Computed values

a-InGaZnO4 obtained at a quenching rate of 3 K ps⁻¹, O atom (bonded to 1 In, 1 Ga and 1 Zn; to 2 In, 1 Ga and 1 Zn without the defect; 2.91 Å from the defect) at an O vacancy holding two H (charge 0; as two H on metals; the missing O was bonded to 1 In, 1 Ga and 1 Zn; nearest metals Zn at 2.1 Å, In at 2.1 Å, Zn at 2.7 Å, Ga at 3.0 Å and Ga at 3.1 Å); DFT-r2SCAN (remark: such values missed their lab check; a learned potential made the glass); quadrupole coupling C_Q of ¹⁷O: 5.59 MHz; field-gradient asymmetry η: 0.47